Calculated properties

Q: What does HSE06 give for interstitial H in a non-crystalline In-Al-Zn mixed oxide (In:Al:Zn = 3:1:2 by moles of metal) (averaged over sites, EF = CBM, ½H2 reference) (remark: a learned potential made the glass; not checked against measurements)?
A: The formation energy (charge +1) is -0.73 eV and the formation energy (charge -1, counting only the hydride at -1) is 1.10 eV.

Q: What does r2SCAN give for C on Si's site near the interface of nitrided SiO2 on the polar faces of 4H-SiC (3.2 Å into the 4H-SiC from interface 1, the Si face, (0001), of 4H-SiC against nitrided SiO2, at a site bonded to 4 C, Fermi level at the VBM of 4H-SiC, against graphite and Si) (remark: one site in one model; not checked against measurements)?
A: The formation energy (charge +1) is 4.04 eV, the formation energy (charge 0) is 4.37 eV and the formation energy (charge -1) is 6.50 eV.

Q: What does RPBE//rev-vdW-DF2 give for the H adatom on Cl-precovered, Al-terminated RuAl(100) (5.6 Cl/nm²) (periodic surface cell of 1.07 square nanometres) (remark: the same calculation in rev-vdW-DF2 missed its lab check on clean surfaces; the search may have missed a lower arrangement of the layer)?
A: The formation energy (against H2(g)) is -0.19 eV and the change in adsorption energy from the clean surface (positive if weaker) is -0.03 eV.

Q: What does HSE06 give for interstitial H near the interface of GeO2 on Ge(001) (0.3 Å into the amorphous GeO2 from interface 2, bonded to 1 O at charge +1, bonded to 1 O at charge -1, Fermi level at the VBM of Ge, against H2 molecules) (remark: one site in one model; not checked against measurements)?
A: The formation energy (charge +1) is -0.05 eV.

Task: estimate the HISS result for self-trapped holes (a peroxide at charge +2) in amorphous InGaZnO4 (cooled at 270 K/ps) (on atoms within a few Å of an O site at the top of the valence band, originally bonded to Zn at 1.94 Å, Zn at 1.99 Å, Zn at 2.00 Å, In at 2.22 Å, Fermi level at the conduction band minimum, against the perfect film) (remark: a learned potential made the glass; not checked against measurements, and a related check on crystals missed; one site in one model).
Answer: formation energy (charge +2) 3.26 eV

Task: estimate the rev-vdW-DF2 result for CH2OH adsorbed on Mo(110) precovered with 1.1 PhMe per nm² (periodic surface cell of 1.75 square nanometres) (remark: this method missed its lab check on clean surfaces).
Answer: formation energy (against CH4(g), H2O(g) and H2(g)) 0.72 eV

Task: estimate the HSE06 result for nitrogen vacancy near the interface of (0001)-oriented Al0.25Ga0.75N with Al2O3 (0.9 Å into the Al0.25Ga0.75N from interface 2, the N face, (000-1), of Al0.25Ga0.75N against Al2O3, at a site bonded to 1 Al + 3 Ga, Fermi level at the VBM of Al0.25Ga0.75N, against N2 molecules) (remark: one site in one model; the defect moves or rebonds away from this site; includes a wider rearrangement of the stack; not converged with the cell's size; not checked against measurements).
Answer: formation energy (charge +3) -2.56 eV

Task: estimate the r2SCAN result for V_O close to the interface in SiO2/Si(001) model 3 (d = 0.4 Å into a-SiO2 from interface 1, 2 Si nearest neighbors, EF − EV(Si) = 0, O2-molecule chemical potential) (remark: one site in one model; not checked against measurements).
Answer: formation energy (charge +2) 7.75 eV, formation energy (charge +1) 7.75 eV and formation energy (charge 0) 5.07 eV